Calculations on the product-side complex of the gas-phase protolysis WBr5 + HN(CH3)2 = W(N(CH3)2)Br4 + HBr (spin doublet) with ωB97M-V//ωB97X-D3(BJ) (remark: not checked against measurements; strong spin-orbit coupling is left out) yield a relative enthalpy ΔH at 298 K (isolated reactants taken as zero) of -30.8 kJ mol⁻¹.
Calculations on the product complex of the gas-phase reaction CoCp2 + Si(NH2)4 → Co(NH2)Cp + Si(NH2)3(cyclo[CHCHCHCHCH]) (doublet; second reactant: a molecular model of an amino group; surface modeled: silicon nitride) with r²SCAN-D4//ωB97X-D3(BJ) (remark: not checked against measurements) yield a relative enthalpy ΔH at 298 K (isolated reactants taken as zero) of 102.2 kJ mol⁻¹.
With PW6B95-D3(BJ)//ωB97X-D3(BJ), we obtain for an intermediate in the gas-phase ligand metathesis NbF5 + In(CH3)3 → Nb(CH3)F4 + In(CH3)2F (singlet spin state, old bonds retained alongside the new) (remark: not checked against measurements) a relative enthalpy ΔH at 298 K (isolated reactants taken as zero) of -59.1 kJ mol⁻¹.
With ωB97M-V//ωB97X-D3(BJ), we obtain for the product complex of the gas-phase abstraction MoCp2Cl2 + H → MoCp2Cl + HCl (spin doublet) (remark: not checked against measurements) a relative enthalpy ΔH at 298 K (isolated reactants taken as zero) of -180.6 kJ mol⁻¹.
Calculations on the post-reactive complex in the gas-phase abstraction reaction of Ga(CH3)3 with NH2 to give Ga(CH2)(CH3)2 and NH3 (spin doublet) with ωB97M-V//ωB97X-D3(BJ) (remark: not checked against measurements) yield a relative enthalpy ΔH at 298 K (isolated reactants taken as zero) of -96.7 kJ mol⁻¹.
With PW6B95-D3(BJ)//ωB97X-D3(BJ), we obtain for the reactant complex of the gas-phase oxidative addition Cu(acac) + H2O → CuH(acac)(OH) (singlet; acac: acetylacetonate) (remark: not checked against measurements) a relative enthalpy ΔH at 298 K (isolated reactants taken as zero) of -63.2 kJ mol⁻¹.
With ωB97M-V//ωB97X-D3(BJ), we obtain for the product complex of the gas-phase protolysis Rh(Me-amd)(CO)2 + PH3 → Rh(PH2)(CO)2 + HMe-amd (singlet; HMe-amd: N,N'-dimethylacetamidine, Me-amd: N,N'-dimethylacetamidinate) (remark: not checked against measurements) a relative enthalpy ΔH at 298 K (isolated reactants taken as zero) of -73.5 kJ mol⁻¹.
With PW6B95-D3(BJ)//ωB97X-D3(BJ), we obtain for the product complex (PC) of the gas-phase protolysis reaction Mo(N(CH3)2)4 + N2H4 → Mo(N(CH3)2)3(NH2NH) + HN(CH3)2 (spin singlet) (remark: not checked against measurements) a relative enthalpy ΔH at 298 K (isolated reactants taken as zero) of -41.7 kJ mol⁻¹.
With ωB97M-V//ωB97X-D3(BJ), we obtain for the pre-reaction complex for the gas-phase abstraction reaction Zn(C2H5)2 + CH3 → Zn(C2H4)(C2H5) + CH4 (spin doublet) (remark: not checked against measurements) a relative enthalpy ΔH at 298 K (isolated reactants taken as zero) of -11.9 kJ mol⁻¹.
Calculations on the pre-reaction complex of the gas-phase protolysis SiCl3OH + H2O → SiCl2(OH)2 + HCl (spin singlet) with r²SCAN-D4//ωB97X-D3(BJ) (remark: not checked against measurements) yield a relative enthalpy ΔH at 298 K (isolated reactants taken as zero) of -32.2 kJ mol⁻¹.
With ωB97M-V//ωB97X-D3(BJ), we obtain for the pre-reaction complex of the gas-phase protolysis ScCl3 + PH3 → Sc(PH2)Cl2 + HCl (spin singlet) (remark: not checked against measurements) a relative enthalpy ΔH at 298 K (isolated reactants taken as zero) of -85.3 kJ mol⁻¹.
Calculations on the product complex of the gas-phase ligand exchange TaH(CH3O)4 + SiH4 → TaH2(CH3O)3 + SiH3OCH3 (singlet) with PW6B95-D3(BJ)//ωB97X-D3(BJ) (remark: not checked against measurements) yield a relative enthalpy ΔH at 298 K (isolated reactants taken as zero) of 6.9 kJ mol⁻¹.
Calculations on the product complex of the gas-phase ligand exchange Co(tmeda)Cl2 + Al(CH3)3 → Co(tmeda)(CH3)Cl + Al(CH3)2Cl (quartet; tmeda: tetramethylethylenediamine) with ωB97M-V//ωB97X-D3(BJ) (remark: not checked against measurements) yield a relative enthalpy ΔH at 298 K (isolated reactants taken as zero) of -85.1 kJ mol⁻¹.
With r²SCAN-D4//ωB97X-D3(BJ), we obtain for the product-side complex on the gas-phase ligand-exchange pathway from GaH2(CH3) + AlH3 to GaH3 + AlH2(CH3) (spin singlet) (remark: not checked against measurements) a relative enthalpy ΔH at 298 K (isolated reactants taken as zero) of -154.6 kJ mol⁻¹.
Calculations on the pre-reaction complex of the gas-phase protolysis ScBr3 + CH3SH → Sc(CH3S)Br2 + HBr (spin singlet) with PW6B95-D3(BJ)//ωB97X-D3(BJ) (remark: not checked against measurements) yield a relative enthalpy ΔH at 298 K (isolated reactants taken as zero) of -112.2 kJ mol⁻¹.
Calculations on the reactant complex of the gas-phase protolysis Hf(N(CH3)2)3Cp + HCOOH → Hf(N(CH3)2)3(HCOO) + CpH (spin singlet) with PW6B95-D3(BJ)//ωB97X-D3(BJ) (remark: not checked against measurements) yield a relative enthalpy ΔH at 298 K (isolated reactants taken as zero) of -50.4 kJ mol⁻¹.